First-principles data

Within optB88-vdW//rev-vdW-DF2, the reaction Ru(C2H5)Cp(CO)2* → Ru(C2H5)(CO)2* + (Cp)* on Ru(10-15) (remark: this method puts whole depositions too far uphill) is found to have a reaction energy (each species adsorbed separately) of -1.84 eV.
Within rev-vdW-DF2, adsorbed NH$_2$CH$_2$CH$_2$NH on Al/Ni-terminated NiAl(110) is found to have a net Bader charge on the adsorbate of -0.75 e, a work function change on adsorption (one adsorbate per 0.94 nm²) of -1.41 eV and a highest harmonic wavenumber of the adsorbate of 3350 cm-1.
Within r2SCAN, nitrogen incorporated on the oxygen sublattice paired with antisite zinc on the gallium sublattice in InGaZnO$_4$ (#10) (Ga and Zn ordered in rows, charge +3, C1 symmetry, local vibrational mode: the 3rd highest of 3, mostly of atoms other than the defect's N) (remark: its lab check passed, but had no case like this; may lie within the host's longitudinal optical band) is found to have an isotope shift of the harmonic wavenumber (¹⁵N in place of ¹⁴N at the defect's N) of -1.9 cm-1.
a vacuum-separated HfO$_2$ (001) slab containing 6 cation planes and constructed from the non-centrosymmetric orthorhombic structure (space group Pca2_1) (polar c axis, +3% in-plane biaxial strain, 1 OH⁻ on the P+ face and 1 H⁺ on the P− face per 28 Å²) was studied in r²SCAN+rVV10 (remark: not checked against measurements), where its mean bond length of OH bound to 2 cations (at the polarization's negative face) equals 2.19 Å and its mean Bader charge of OH bound to 2 cations (at the polarization's negative face) equals -0.68 e.
Within PBE0-D3(BJ)/SMD//B3LYP-D4, the HF-assisted hydrolysis of the Si–Si bond in the silicon cluster model Si(SiH$_3$)(OH)$_2$-SiH$_3$ in aqueous solution (microsolvated by 3 extra waters, 1 mol/L etchant, associative route, not the most favorable path found) (remark: this method missed its lab check) is found to have a Gibbs energy barrier at 25 °C (largest rise from the reactants or any minimum reached first) of 98.4 kJ/mol.
Te_S in free-standing monolayer 1T-ZrS$_2$ was studied in r²SCAN+rVV10+SOC (remark: one charge is never the lowest in HSE06 (negative U); such values missed their lab check), where its transition level above valence band (+2/+1) equals -0.10 eV, its transition level below conduction band (+2/+1) equals 1.59 eV, its transition level relative to the vacuum level (+2/+1) equals -6.86 eV, its transition level above valence band (+1/0) equals 0.05 eV, its transition level below conduction band (+1/0) equals 1.45 eV and its transition level relative to the vacuum level (+1/0) equals -6.71 eV.
Within r²SCAN ΔSCF on r²SCAN+rVV10 geometries, a surface Co atom (bonded to 7 Si, and to C of the adsorbate; 0.5 Å below the adsorbate-free surface's top heavy atom) beside reacted HCOOH (split into OH (on Si) and CHO (on Co and Si)) on adsorbate-free CoSi$_2$(111) cut to expose an intact Si-Co-Si sandwich layer (θ = 0.91 nm⁻²) (remark: its lab check passed, but had no case like this; its calibration, in a metal, may not carry over; other products may be lower) is found to have a core-level Co 2p3/2 binding energy (from the Fermi level, calibrated to one measured line) of 778.97 eV.
gaseous CuI (name: copper monoiodide) was studied in PBE0-D3(BJ)//ωB97X-D3(BJ) (remark: not checked against measurements; includes a large, rough spin-orbit shift), where its adiabatic ionization energy equals 8.80 eV.
Within r²SCAN+rVV10, perovskite SrHfO$_3$ with 1 Y substituting for Hf and 1 H interstitial per 8 formula units (most favorable arrangement found, P1 symmetry, no external stress) (remark: not checked against measurements) is found to have a calculated band gap of 4.51 eV.
Within rev-vdW-DF2, an adsorbed Mo atom on C-covered Mo(321) (C coverage 7.2 nm⁻²) (1.11 nm² surface supercell) (remark: the surface itself rearranges) is found to have a net Bader charge on the adsorbate of 0.54 e, a work function change on adsorption of -0.09 eV and a highest harmonic wavenumber of the adsorbate of 194 cm-1.
Within HSE06, a substitutional boron dopant paired with a substitutional gallium dopant in Si-I (charge -1, spin 1/2, about C3v symmetry, nucleus: Ga with 1 B at 2.32 Å and 3 Si at 2.42 to 2.43 Å, part of the defect, 2.32 Å from the atom with the most spin) (remark: probably depends on the cell's size; the isotropic part lacks core polarization) is found to have an isotropic ⁶⁹Ga hyperfine coupling a of -5.97 MHz and an axial ⁶⁹Ga hyperfine coupling b (A∥ = a + 2b) of 46.5 MHz.
anatase TiO$_2$ (101) (bulk I41/amd, free-standing slab, 4 cation layers) (clean film held at +2% biaxial lattice strain) was studied in r²SCAN+rVV10 (remark: not checked against measurements; the k-mesh can miss a band edge), where its ionisation energy (mean of both faces) equals 7.75 eV, its electron affinity (mean of both faces) equals 5.07 eV and its calculated band gap (counting any surface states) equals 2.68 eV.